DFT results

Formula  Symmetry  Case  Method  Remark  Mass-weighted structural difference ΔQ = (Σ m<sub>i</sub> ΔR_i²)^½ between charge states +3 and +2 [amu^½ Å]  max. atomic displacement, +3/+2 [Å]
monoclinic HfO2  P21/c  C on O's site next to interstitial H, on the O site with 3 Hf neighbours at a mean 2.08 Å, net spin 0 μB at charge +3 and 1 μB at charge +2, in a metastable form at charge +2  HISS  it has rearranged away from the named sites; one charge is never the lowest (negative U)  3.56  0.28